Q: What does PET-MAD-S 1.6 (machine-learned potential) give for the (11-20) surface of In2Al3P3As2 in R3m (8.1 Å film)?
A: The surface energy σ is 0.78 J/m^2.

Q: What does PBEsol give for the (110) face of rocksalt potassium fluoride (3.8 Å thick)?
A: The surface energy σ is 0.37 J/m^2.

Task: estimate the PBEsol result for the (100) face of monoclinic intermetallic Nb₂WMo₂ in C2/m, #12 (13.0 Å thick).
Answer: surface energy σ 2.99 J/m^2

Task: estimate the PBE result for the (111) face of CaF2-type nickel disilicide (6.2 Å thick) (remark: doubtful: it includes the strain energy of another functional's geometry).
Answer: surface energy σ 1.03 J/m^2

Task: estimate the PBE result for the (112̄0) face of hexagonal mercury in P6/mmm, #191 (8.4 Å thick).
Answer: surface energy σ 0.09 J/m^2

Task: estimate the PET-OMat-S (machine-learned potential) result for the (001) face of orthorhombic MoCr₂Si₆ (molybdenum chromium silicide) in C222, #21 (19.3 Å thick).
Answer: surface energy σ 1.64 J/m^2

Task: estimate the PBE result for the (101̄0) face of wurtzite gallium nitride (8.3 Å thick) (remark: doubtful: it includes the strain energy of another functional's geometry).
Answer: surface energy σ 1.77 J/m^2

Task: estimate the PET-OMAD-S (machine-learned potential) result for the (100) face of tetragonal Mo₃B₂ (molybdenum boride) in P4/mbm, #127 (9.0 Å thick).
Answer: surface energy σ 3.35 J/m^2

Task: estimate the SevenNet-0 (machine-learned potential) result for the (100) face of tetragonal praseodymium oxychloride in P4/nmm, #129 (3.9 Å thick).
Answer: surface energy σ 0.42 J/m^2

Q: What does WC give for the (001) face of galena (lead sulfide) (17.7 Å thick) (remark: doubtful: it includes the strain energy of another functional's geometry)?
A: The surface energy σ is 0.33 J/m^2.

Q: What does r²SCAN give for the (001) surface of Ru2Rh in C2/m (12.3 Å film)?
A: The surface energy σ is 2.64 J/m^2.

Q: What does PET-OMat-S (machine-learned potential) give for the (100) face of orthorhombic ordered CrP₀.₅As₀.₅ in Pmn2₁, #31 (4.7 Å thick)?
A: The surface energy σ is 1.64 J/m^2.

Q: What does PBE give for the (110) face of cubic calcium hydride fluoride in F4̄3m, #216 (9.7 Å thick)?
A: The surface energy σ is 0.54 J/m^2.

Q: What does CHGNet 0.3.0 (machine-learned potential) give for the (100) surface of rutile VO2 in P42/mnm (9.1 Å film)?
A: The surface energy σ is 0.48 J/m^2.

Task: estimate the MACE-MPA-0 (machine-learned potential) result for the (100) face of orthorhombic Al₃As₂Sb in Imm2, #44 (6.2 Å thick).
Answer: surface energy σ 0.56 J/m^2

Q: What does PBE give for the (001) surface of Ta3Ge2Si4 in C2 (20.0 Å film)?
A: The surface energy σ is 1.98 J/m^2.

Task: estimate the PET-OMAD-S (machine-learned potential) result for the (11-20) surface of Si2CGe in P3m1 (3.5 Å film).
Answer: surface energy σ 0.60 J/m^2

Task: estimate the PBE result for the (110) surface of Ti2HfCN2 in I4/mmm (8.9 Å film).
Answer: surface energy σ 1.18 J/m^2

Task: estimate the r²SCAN result for the (111) surface of Pd in Fm-3m (4.6 Å film) (remark: doubtful: it includes the strain energy of another functional's geometry).
Answer: surface energy σ 1.51 J/m^2
Experimentally, Pd (fcc, Fm-3m) has a mean surface energy of 2.1 J/m².

Q: What does LDA give for the (010) face of orthorhombic ordered ZnS₀.₅Se₀.₅ in Pmc2₁, #26 (6.8 Å thick)?
A: The surface energy σ is 0.54 J/m^2.

Q: What does PBE give for the (111) face of body-centered cubic molybdenum (9.9 Å thick) (remark: doubtful: it includes the strain energy of another functional's geometry)?
A: The surface energy σ is 3.02 J/m^2.
Experiment gives Mo (Im-3m) a mean surface energy of 1.96 J/m² (solid-vapor, at the melting point).

Task: estimate the BLYP result for the (110) face of tetragonal intermetallic Fe₄Co in I4/m, #87 (9.0 Å thick) (remark: doubtful: it includes the strain energy of another functional's geometry).
Answer: surface energy σ 2.14 J/m^2

Task: estimate the MACE-MPA-0 (machine-learned potential) result for the (001) surface of HfZr2CN2 in Immm (9.8 Å film).
Answer: surface energy σ 2.15 J/m^2

Task: estimate the PET-OMAD-S (machine-learned potential) result for the (110) face of orthorhombic LiSi₂N₃ in Cmc2₁, #36 (9.2 Å thick).
Answer: surface energy σ 1.75 J/m^2

Q: What does PBE give for the (112̄0) face of hexagonal ordered Ta₀.₅Nb₀.₅N in P6̄m2, #187 (8.9 Å thick) (remark: doubtful: it includes the strain energy of another functional's geometry)?
A: The surface energy σ is 2.56 J/m^2.

Task: estimate the PET-OMat-S (machine-learned potential) result for the (0001) face of hcp germanium in P6₃/mmc, #194 (7.5 Å thick).
Answer: surface energy σ 0.43 J/m^2
Measurements on Ge (Fd-3m) find a surface energy of 1.06 J/m² ({111} implied).

Task: estimate the SevenNet-l3i5 (machine-learned potential) result for the (101̄0) face of hexagonal titanium monoselenide in P6₃/mmc, #194 (11.6 Å thick).
Answer: surface energy σ 0.49 J/m^2

Q: What does WC give for the (11-20) surface of ZnGePAs in R3m (6.0 Å film) (remark: doubtful: it includes the strain energy of another functional's geometry)?
A: The surface energy σ is 0.65 J/m^2.

Q: What does LDA give for the (0001) face of trigonal intermetallic Ni₂In₃ in P3̄m1, #164 (10.5 Å thick)?
A: The surface energy σ is 1.30 J/m^2.

Q: What does PBE give for the (112̄0) face of rhombohedral ZrHfCN in R3m, #160 (6.5 Å thick)?
A: The surface energy σ is 3.03 J/m^2.

Q: What does r²SCAN+D3(BJ) give for the (112̄0) face of rhombohedral lithium gallium selenide in R3m, #160 (8.1 Å thick) (remark: doubtful: it includes the strain energy of another functional's geometry)?
A: The surface energy σ is 0.37 J/m^2.

Q: What does MACE-MPA-0+D3(BJ) (machine-learned potential) give for the (112̄0) face of wurtzite magnesium oxide in P6₃mc, #186 (9.9 Å thick)?
A: The surface energy σ is 1.71 J/m^2.
Measurements on MgO (Fm-3m) find a mean surface energy of 1.04 J/m² (total surface energy, extrapolated to 0 K, heat of solution).